Calculated properties

the reaction CH3NCH* → CH2NCH* + H* on Si-terminated IrSi(011) (axes b < a < c) precovered with 7.6 Si per nm² (1.57 nm² cell) was studied in rev-vdW-DF2 (remark: not checked against measurements), where its energy change of the surface reaction, each species adsorbed on its own equals 0.37 eV. Within r2SCAN ΔSCF on HSE06 geometries, a Si atom (bonded to 1 H at 1.48 Å, 2 N at 1.64 to 1.71 Å and 1 O at 1.77 Å; 2.3 Å from the defect's centre; 3.7 Å into the amorphous Si2N2O from the interface) at an N vacancy (charge +1; 2.7 Å into the amorphous Si2N2O from the interface) in a stack of Si2N2O/Si(001) (remark: atoms' shifts narrowly missed their lab check; one small model of the interface; atoms move off their sites; the frozen core made Si's shifts 12% too large in test molecules; includes this model's interface dipole) is found to have a BE(Si 2p) − mean BE(Si 2p inside defect-free Si) of 3.47 eV. Within DD-PBE0 on HSE06 geometries, a N–Mg defect pair (N_O–Mg_Al) in alpha-aluminum oxide (charge 0, spin 1, about C1 symmetry) is found to have a summed spin population Σρ(Al) of 0.02 electrons, a summed spin population Σρ(Mg) of 0.02 electrons, a summed spin population Σρ(N) of 1.63 electrons and a summed spin population Σρ(O) of 0.34 electrons. Within rev-vdW-DF2, the reaction Ru(tmm)(CO)* → Ru(tmm)* + CO* on Al/Ru-terminated RuAl(110) (tmm: trimethylenemethane) (remark: this method puts whole depositions too far uphill) is found to have an energy change of the surface reaction, each species adsorbed on its own of -0.20 eV. Within transition-state theory with Eckart tunneling on PBE0-D3(BJ)//ωB97X-D3(BJ), the exchange reaction SiHCl(CH3)2(g) + BH3(g) → SiH2ClCH3(g) + BH2CH3(g) (remark: not checked against measurements) is found to have a log10 of the high-pressure-limit rate constant (cm³ molecule⁻¹ s⁻¹) at 100 °C of -18.9, a log10 of the high-pressure-limit rate constant (cm³ molecule⁻¹ s⁻¹) at 200 °C of -17.9, a log10 of the high-pressure-limit rate constant (cm³ molecule⁻¹ s⁻¹) at 300 °C of -17.2 and a log10 of the high-pressure-limit rate constant (cm³ molecule⁻¹ s⁻¹) at 400 °C of -16.8. A Ga atom (with a share of the trapped electrons; neighbours O at 1.93, 1.94, 1.97 and 2.06 Å; nearest metal In at 2.72 Å; 1.79 Å from the defect) at an O vacancy with one H 3.3 Å away (charge -1; as H on metal; the missing O was bonded to 2 Ga and 1 Zn; the metals nearest to the vacant site are In at 1.5 Å, Ga at 1.8 Å, Zn at 2.1 Å, In at 3.2 Å and Ga at 3.3 Å) in amorphous In-Ga-Zn-O (In:Ga:Zn = 1:2:1) was studied in r2SCAN (remark: a learned potential made the glass; metals trap two of the electrons, and in HSE06 such forms are almost never as stable as charge +1), where its additional s electron count in the atom's sphere compared with its defect-free value equals 0.07. the reaction CH3C(CH2)NCH* → CH2C(CH2)NCH* + H* on Ni/Si-terminated NiSi(010) (axes b < a < c) was studied in harmonic transition-state theory on RPBE//rev-vdW-DF2, where its log10 of the forward rate constant in s⁻¹ at 200 °C equals 2.4, its log10 of the forward rate constant in s⁻¹ at 300 °C equals 4.2, its log10 of the forward rate constant in s⁻¹ at 400 °C equals 5.5 and its log10 kb (s⁻¹ per site, unit coverages) at 300 °C equals 5.9. inward diffusion of Si at the Al-terminated Al3Ti(110) surface (1.4 Si atoms/nm², from its most stable site on the surface to that up to 2.15 Å deep) was studied in BEEF-vdW on rescaled rev-vdW-DF2 geometries (remark: not checked against measurements; metastable, as a structure with a displaced host atom lies lower; a lower minimum on the outer side makes the barrier from there higher; the saddle leads to a state with a displaced host atom), where its overall barrier height excluding zero-point energy equals 1.62 eV. The band of the antisymmetric stretch of H bonded to Hf and Si (mixed with the symmetric stretch of H bonded to Hf and Si; the higher in wavenumber of 2 such; one mode per cell) at the reacting site after the step O-H* + SiH3(NSi2H6) → O-SiH3* + disilazane on hydroxylated (-111) surface of monoclinic HfO2 with 2.3 terminal OH/nm² and 2.3 bridging OH/nm² (1.3 nm² cell) was studied in PBEsol (remark: such values missed their lab check in r2SCAN+rVV10; the product may have lower forms), where its harmonic normal-mode frequency equals 1639 cm^-1. Within rev-vdW-DF2, the dissociation of adsorbed (CH3)2NNH2 into adsorbed CH3N(CH2)NH2 and H on F-precovered Ru(0001) (11.8 F atoms per nm²) (1.02 nm² cell) (remark: this method missed its lab check on clean surfaces' barriers; the barrier may be too high, as the path starts above the reactants' lowest state; any barrier to entering the layer is left out) is found to have a saddle-point energy with respect to the gaseous reactant of -1.37 eV. Ge at the Mo/β-Si3N4 coincidence phase boundary, (110) plane of Mo against (0001) plane of β-Si3N4 (one solute atom per 1.05 nm², matched at 15:2 surface cells, rotated by 19.5°, Si3N4 strained by 3.6% and 1.5%) was studied in RPBE (remark: not checked against measurements; an idealized interface, with no sites tried inside the Si3N4), where its ΔE_seg for the most stable segregation site, bulk Mo substitutional reference (negative = attractive) equals -0.97 eV. α-Ga2O3 (R-3c) with Ce on 1.56% of the Ga sites (6.5×10²⁰ cm⁻³) (periodic array of neutral dopants, at the undoped r2SCAN lattice, no spin-orbit coupling) was studied in LAK on r2SCAN geometries (remark: not checked against measurements; dopant states pin the Fermi level, so the carrier count is an estimate), where its mean energy of the third-lowest majority-spin Ce f level in the conduction band (above the valence band edge) equals 6.34 eV, its bottom of the third-lowest majority-spin Ce f level in the conduction band (above the valence band edge) equals 6.29 eV, its top of the third-lowest majority-spin Ce f level in the conduction band (above the valence band edge) equals 6.40 eV, its filling of the third-lowest majority-spin Ce f level in the conduction band equals 0.0 % and its share on Ce of the third-lowest majority-spin Ce f level in the conduction band equals 88 %. Within r2SCAN+rVV10, polar orthorhombic (Pca21) ZrO2 (clamped to the polar phase's (011) plane at +3% biaxial strain, in its own lowest orientation) (remark: not checked against measurements) is found to have an energy relative to the polar orthorhombic Pca2_1 film of 0.0 meV per formula unit. an adlayer of Cp on Al/Cu-terminated θ-CuAl2(101) (1.41 nm² cell) was studied in optB88-vdW//rev-vdW-DF2 (remark: not checked against measurements; the surface itself rearranges), where its ΔEf per adsorbate at 5.0 nm^-2 vs. CH4(g) and H2(g), mean equals 5.76 eV. A S–Be defect pair (S_C–Be_C) in diamond (carbon) (charge -1, spin 1/2, about Cs symmetry, nucleus: C with 4 C at 1.51 to 1.56 Å, 2.96 Å from the atom with the most spin, mean of 2 alike) was studied in DD-PBE0 on HSE06 geometries, where its isotropic ¹³C hyperfine coupling constant equals 31.6 MHz, its dipolar ¹³C hyperfine coupling constant T (A∥ = a_iso + 2T) equals 0.75 MHz and its ∫(ρ↑ − ρ↓) dV over the atom's Voronoi cell equals 0.008 electrons. Within r2SCAN on HSE06 geometries, vanadium substituting for B in cubic boron nitride (charge +1, spin 1/2, about D2d symmetry, nucleus: B with 4 N at 1.56 to 1.57 Å, 3.62 Å from the atom with the most spin, mean of 2 alike) (remark: in a test radical the isotropic part was over 25% off the all-electron value) is found to have an a_iso(¹¹B) of 0.06 MHz and a ¹¹B anisotropic hyperfine constant b (A∥ = a + 2b) of 0.53 MHz. the aqueous cleavage of the Si-Br bond of Si(SiH3)3-Br (a cluster model of silicon after a halogen's etch) by acid hydrolysis with H3O⁺ (2 further explicit waters, etchant at 1 mol/L, associative path) was studied in ωB97M-V/SMD//B3LYP-D4 (remark: this method missed its lab check; rough, as its top isn't a saddle; probably too high, as the hydronium must stay beside the bond), where its Gibbs free energy barrier at 25 °C (largest rise from the reactants or any preceding minimum) equals 75.9 kJ mol⁻¹, its log₁₀(k_TST/s⁻¹) per bond (25 °C, [etchant] = 1 M) equals -0.5 and its log_10 of the per-bond second-order Eyring rate constant (M⁻¹ s⁻¹) at 25 °C in the dilute limit equals -0.5. a single interstitial In atom in a-NbN (relaxed from the largest voids, mean over sites) was studied in PBEsol on r2SCAN geometries (remark: not checked against measurements; a learned potential made the glass; an estimate, as the glass settled further at some sites; the glass settled further at some sites), where its solution energy referenced to bulk In equals 1.35 eV. An O atom (bonded to 1 Ga and 2 Zn; 1.76 Å from the defect) at interstitial H (charge +1; as a hydroxyl; nearest metals Zn at 2.4 Å, Ga at 2.5 Å, Zn at 2.6 Å, Zn at 2.6 Å and Zn at 2.8 Å) in non-crystalline Ga-Zn oxide of metal composition Ga:Zn = 1:5 was studied in HSE06 on r2SCAN geometries (remark: such values missed their lab check; a learned potential made the glass; includes a lasting rearrangement of the glass), where its ¹⁷O quadrupolar coupling constant C_Q equals 3.97 MHz. Within r2SCAN+rVV10, the ligand transfer F* + SiCl3(CH3) → Cl* + SiFCl2(CH3), which hands Cl to a top In atom (originally bonded to 3 O and 3 F) on fluorinated bixbyite In2O3(111), with 3.4 F per nm² (1.78 nm² cell) is found to have an interatomic Cl-In distance in the activated complex (bond made by the reaction) of 3.83 Å, an interatomic Si-F distance in the activated complex (bond made by the reaction) of 1.90 Å, a silicon-chlorine distance in the transition-state geometry, for the bond that breaks of 2.22 Å, a fluorine-indium distance in the transition-state geometry, for the bond that breaks of 2.35 Å and a lower limit of the imaginary vibrational frequency at the transition state of 61 cm^-1. The reaction O-InMe2* + tBuOH → O-InMe(OtBu)* + CH4 (co-reactant's ligand exchange; following O-H* + InMe3 → O-InMe2* + CH4; the grafted In is bonded to one O and one OH of the surface) on α-cristobalite SiO2(101) with 4.9 single silanols per nm² (1.63 nm² cell) was studied in r2SCAN+rVV10, where its final-state In–O bond length (new bond) equals 2.03 Å and its final-state H–O bond length (new bond) equals 1.01 Å. The reaction OH(surface) + HBr(g) → Br(surface) + H2O(g) on β-Si3N4(0001) terminated by 6.0 OH and 6.0 NH per nm², after substitution of 0.7 OH per nm² by Br (1.50 nm² cell) was studied in rev-vdW-DF2//r2SCAN+rVV10 (remark: not checked against measurements; the starting surface has a lower form), where its mean ΔE_rxn from zero up to this coverage equals 0.36 eV. Within LAK on r2SCAN geometries, an O atom (bonded to 1 In and 3 Zn; to 1 In and 2 Zn without the defect; 3.93 Å from the defect) at interstitial H (charge -1; as H on metal; nearest metals In at 1.8 Å, Ga at 2.0 Å, Zn at 2.0 Å, Ga at 2.8 Å and Ga at 3.1 Å) in amorphous In-Ga-Zn-O (In:Ga:Zn = 3:2:1) (remark: such values missed their lab check; a learned potential made the glass; usually not the lowest form at this charge) is found to have a ¹⁷O quadrupolar coupling constant C_Q of 2.28 MHz. the precursor complex in the gas-phase ligand metathesis of Hf(CH3O)2(CH3)2 with Al(CH3)3 giving Hf(CH3O)(CH3)3 and Al(CH3O)(CH3)2 (singlet) was studied in ωB97X-D3(BJ), where its S − S(separated reactants) at 298 K and 1 bar equals -197.1 J/(mol K), its internuclear distance R(Hf–Al) of the additional bond between the two reactant fragments equals 2.68 Å, its Mayer bond index of the additional Hf–Al bond joining the two reactants equals 0.24, its internuclear distance R(Hf–C) of the additional bond between the two reactant fragments equals 2.63 Å, its Mayer bond index of the additional Hf–C bond joining the two reactants equals 0.31 and its internuclear distance R(C–Al) of the additional bond between the two reactant fragments equals 2.05 Å. Within LDA, an anatase cell of 16 TiO2 units in which indium replaces 1 of the titanium atoms and chlorine replaces 1 of the oxygen atoms (lowest arrangement found, stress-free, space group Pm, the ideal anatase cell's axes a ≤ b) (remark: the same calculation in r2SCAN+rVV10 missed its lab check; the cell is polar, so this may be a frozen ferroelectric's response) is found to have a soft-mode wavenumber along a of 51 cm^-1, a frequency of the soft mode polarized along b of 130 cm^-1, a soft-mode frequency ωs in the c direction of 317 cm^-1, a fraction of the a-axis ionic permittivity due to the soft mode of 0.27, a ratio of the soft-mode dielectric strength to the ionic permittivity along b of 0.12 and a Δε_soft/ε_ion along c of 0.12. interstitial H near the interface of Al2O3 on Al0.25Ga0.75N(0001) (2.4 Å into the Al0.25Ga0.75N from interface 2, the N face, (000-1), of Al0.25Ga0.75N against Al2O3, bonded to 1 N at charge +1, bonded to 2 Al + 1 Ga at charge -1) was studied in r2SCAN (remark: one site in one model; the same calculation in HSE06 missed its lab check), where its effective correlation energy U for defect charge q = 0 equals -2.48 eV. Within r2SCAN+rVV10//rev-vdW-DF2, dissociation of adsorbed Ni(CH2CHCH2)2 into Ni(CH2CHCH2)(CH2CCH2)* and H* on Ni-terminated δ-Ni2Si(100) (lattice parameters b < a < c) bearing 4.8 I atoms per nm² (1.05 nm² cell) (remark: the same calculation in rev-vdW-DF2 missed its lab check on clean surfaces' barriers; the barrier may be too high, as the path starts above the reactants' lowest state; the layer rearranges into a higher form than its reference, and a lower one may exist; it binds differently on the clean surface) is found to have a ΔEa,app (covered − clean), with gas-phase reference states of 2.66 eV. Within r2SCAN, an O atom (bonded to 1 In and 2 Ga; 3.23 Å from the defect) at interstitial H (charge +1; as a hydroxyl; nearest metals Ga at 2.5 Å, In at 2.7 Å, In at 2.8 Å, Ga at 3.1 Å and In at 3.1 Å) in non-crystalline In-Ga oxide of metal composition In:Ga = 2:1 (remark: not checked against measurements; a learned potential made the glass; includes a lasting rearrangement of the glass; without the cell's charged background, about 0.2 eV higher per unit of positive charge; with the core hole its sign may differ) is found to have an initial-state O 1s binding energy relative to the average for oxygen in the defect-free film of 0.02 eV and an initial-state O 1s core-level shift (CLS) from the same atom's binding energy in the pristine structure of -0.24 eV. Within ωB97M-V/C-PCM//B3LYP-D4, aqueous Si-Ge scission with HF as the etching species (SiH(GeH3)F-GeH3 cluster for SiGe) (3 further explicit waters, etchant at 1 mol/L, associative path) (remark: this method missed its lab check; the change with temperature is unreliable; ωB97M-V's barriers for Ge and SiGe are far above those from measured etch rates) is found to have a log₁₀(k_TST/s⁻¹) per bond (80 °C, [etchant] = 1 M) of -1.7. Within r2SCAN+rVV10, the reaction Si-Si + HBr → Si-Br + H-Si of one molecule with one Si-Si bond in amorphous SiOₓ with x = 1.75 (modelled as Si40O70) (at one 2.3 Å bond picked for a low product, with the attacked Si bonded to 3 O and 1 Si, and the leaving Si to 3 O and 1 Si at angles of 110°, 110° and 111° to the bond, at the transition state) (remark: the glass is a bond-switching model; other bonds change too) is found to have an imaginary normal-mode frequency with the remainder of the glass matrix immobilized of 788 cm^-1, a r(Si_attacked···Si_leaving) of 2.51 Å, a distance from the molecule-derived Br to the attacked Si site of 2.63 Å, an interatomic distance between the reacting molecule's Br and the migrating H of 1.82 Å and a distance between the leaving Si and the transferred H of 1.89 Å. solid Cr(tBu-amd)2(C4H6N3) (C4H6N3 has SMILES Cc1n[n-]c(C)n1) (molecular crystal, space group C2/c, 2 formula units per primitive cell) was studied in PBE0-D4//rev-vdW-DF2 (remark: the same calculation in rev-vdW-DF2 missed its lab check on differences between like compounds; melting and decomposition are ignored; this method overstates metal-organics' vapor pressures, on average over tenfold), where its decimal logarithm of the saturated vapour pressure in Pa at 25 °C equals -2.3, its decimal logarithm of the saturated vapour pressure in Pa at 150 °C equals 3.8, its decimal logarithm of the saturated vapour pressure in Pa at 200 °C equals 5.3, its decimal logarithm of the saturated vapour pressure in Pa at 250 °C equals 6.5 and its equilibrium sublimation temperature at p = 1 Torr equals 380 K. Within RPBE//rev-vdW-DF2, the reaction HCO* → CO* + H* on Rh(100) (remark: not checked against measurements) is found to have an energy change of the surface reaction, each species adsorbed on its own of -0.87 eV.